{"compound": "NaCaInBr4", "space_group": "#74", "method": "r2SCAN+rVV10", "shortest Ca–Br distance [Å]": 2.86, "shortest Na–Br distance [Å]": 2.91, "shortest In–Br distance [Å]": 3.08}
{"compound": "Co3Pd5", "space_group": "#123", "method": "r2SCAN", "shortest Co–Pd distance [Å]": 2.61}
{"compound": "NaCaAlF6·H2O", "space_group": "C2/c", "method": "r2SCAN", "shortest O–H distance [Å]": 0.97, "shortest H–F distance [Å]": 1.73, "shortest Al–F distance [Å]": 1.79, "shortest Ca–F distance [Å]": 2.30, "shortest Na–F distance [Å]": 2.32}
{"compound": "WCo", "space_group": "#166", "method": "r2SCAN", "minimum Co–Co interatomic distance [Å]": 2.34, "shortest W–Co distance [Å]": 2.46, "minimum W–W interatomic distance [Å]": 2.52}
{"compound": "UNiGe", "space_group": "#62", "method": "r2SCAN", "shortest Ni–Ge distance [Å]": 2.44, "shortest U–Ni distance [Å]": 2.86}
{"compound": "ZrMnC", "space_group": "#189", "method": "r2SCAN", "shortest Mn–C distance [Å]": 2.23, "shortest Zr–C distance [Å]": 2.50}
{"compound": "MnTi4Se8", "space_group": "#216", "method": "r2SCAN", "shortest Mn–Se distance [Å]": 2.47, "shortest Ti–Se distance [Å]": 2.53}
{"compound": "Ba8P3NCl4", "space_group": "#166", "method": "r2SCAN+rVV10", "shortest Ba–N distance [Å]": 2.91, "shortest Ba–P distance [Å]": 3.11, "shortest Ba–Cl distance [Å]": 3.32}
{"compound": "Rb2LiCoBr6", "space_group": "#164", "method": "r2SCAN+U+rVV10", "shortest Co–Br distance [Å]": 2.54, "shortest Li–Br distance [Å]": 2.66, "shortest Rb–Br distance [Å]": 3.64}
{"compound": "TiWTc", "space_group": "#63", "method": "r2SCAN", "shortest W–Tc distance [Å]": 2.65, "shortest Ti–Tc distance [Å]": 2.68}
{"compound": "Na2PbZnF8", "space_group": "#65", "method": "r2SCAN", "shortest Zn–F distance [Å]": 1.85, "shortest Pb–F distance [Å]": 2.05, "shortest Na–F distance [Å]": 2.23}
{"compound": "Sc2Ni3Al5", "space_group": "Cmc21", "method": "r2SCAN", "shortest Ni–Al distance [Å]": 2.37, "shortest Sc–Ni distance [Å]": 2.61}